TiSi2 thermal ALD using Ti(C6H6)2 as the first precursor and SiH2Cl2 as the second, on the Si/Ti-terminated C54-TiSi2(131) substrate (a < b < c), doses: 10 Pa for 2 s then 100 Pa for 10 s, with 5 s purges
functional: a mean-field microkinetic model on optB88-vdW//rev-vdW-DF2 (worse than guessing on published processes)
remark: this model missed its lab check; the model has no sink for the precursor's carbon, so any that stays limits growth; saturation is unsure, as dense layers rebuild the surface; no growth of TiSi2, with solid SiC favoured; that may be false, as this functional puts deposition too far uphill
net Si GPC at 200 °C: 0.013 atoms/nm²
net Ti GPC at 200 °C: 0.0064 atoms/nm²
net Si GPC at 300 °C: 0.00 atoms/nm²
net Ti GPC at 300 °C: 0.00 atoms/nm²
net Si GPC at 400 °C: 0.00 atoms/nm²
net Ti GPC at 400 °C: 0.00 atoms/nm²

thermal ALD of Ti5Si3 on Si/Ti-terminated Ti5Si3(0001) from TiI4, then SiHCl3, then H2, doses: 10 Pa for 2 s then 100 Pa for 10 s then 100 Pa for 10 s, with 5 s purges
functional: a mean-field microkinetic model on RPBE//rev-vdW-DF2 (worse than guessing on published processes)
remark: this model missed its lab check; some by-products' volatility is assumed; etching; that may be false, as this functional puts deposition too far uphill
net Si GPC at 200 °C: -0.091 atoms/nm²
net Ti GPC at 200 °C: -0.15 atoms/nm²

thermal ALD of NbSi2 on Si-terminated NbSi2(10-12) from NbBr5, then Si2Cl6, then H2, doses: 10 Pa for 2 s then 100 Pa for 10 s then 100 Pa for 10 s, with 5 s purges
functional: a mean-field microkinetic model on r2SCAN+rVV10//rev-vdW-DF2 (worse than guessing on published processes)
remark: this model missed its lab check; some by-products' volatility is assumed; saturation is unsure, as dense layers rebuild the surface; etching; that may be false, as this functional puts deposition too far uphill
net Si GPC at 200 °C: -1.7 atoms/nm²

thermal ALD of ZrSi2 on Si-terminated ZrSi2(021) (axes c < a < b) from Zr(N(CH3)2)4, then SiH2Cl2, doses: 10 Pa for 2 s then 100 Pa for 10 s, with 5 s purges
functional: a mean-field microkinetic model on r2SCAN+rVV10//rev-vdW-DF2 (worse than guessing on published processes)
remark: this model missed its lab check; growth from the precursor alone may be false; the model has no sink for the precursor's carbon, so any that stays limits growth; some by-products' volatility is assumed; saturation is unsure, as dense layers rebuild the surface; no growth of ZrSi2, with solid Si3N4 favoured; that may be false, as this functional puts deposition too far uphill
net Si GPC at 100 °C: 0.00 atoms/nm²
net Zr GPC at 100 °C: 0.00 atoms/nm²